{"compound": "zincblende gallium(III) arsenide", "space_group": "F-43m", "system": "O interstitial, q = -2, point group Td", "method": "r2SCAN", "average O–Ga bond length (4 bonds of the defect O, 64-site supercell, single k-point) [Å]": 2.069, "total spin magnetic moment [μ_B]": 0}
{"compound": "hexagonal gallium(III) nitride", "system": "missing Ga atom adjacent to substitutional Fe on the Ga site, net magnetization 5 μB (q = -1), 6 μB (q = -2)", "method": "HSE06", "remark": "may be a broken-symmetry spin state; the spin is unsure; such energies were too low in their lab check", "Eem^vert (e⁻ capture, initial q = -1) [eV]": 0.92, "Franck-Condon photoionization energy for electron release from charge -2 [eV]": 1.85, "vertical optical emission energy, defect to valence band, charge -2 before capture [eV]": 1.36, "vertical photoionization energy for hole emission from charge state -1 [eV]": 2.29}
{"compound": "Cd-substituted perovskite SrHfO3 (1 Cd on Sr sites per 8 formula units)", "system": "single-domain P-4m2 phase at 0 K, strain fixed at the stress-free geometry, pseudocubic a ≤ b ≤ c", "method": "LDA", "remark": "the same calculation in r2SCAN+rVV10 missed its lab check", "directionally averaged static relative permittivity εr": 50.3, "total (electronic + ionic) dielectric constant along a": 48.1, "total (electronic + ionic) dielectric constant along b": 48.1, "zero-frequency relative permittivity for E ∥ c": 54.6}
{"compound": "O loss from MoOCl4* to give MoCl4* and O* on the Si-terminated (112) facet of tetragonal-phase MoSi2 already carrying 19.4 Mo adatoms per nm²", "system": "simulation cell of 1.24 nm² in the surface plane", "method": "r2SCAN+rVV10//rev-vdW-DF2", "remark": "the same calculation in rev-vdW-DF2 missed its lab check on clean surfaces' barriers; the barrier may be far too high, as the path may not begin at the reactant's lowest pose", "apparent activation energy relative to the gas-phase reactant [eV]": -7.83}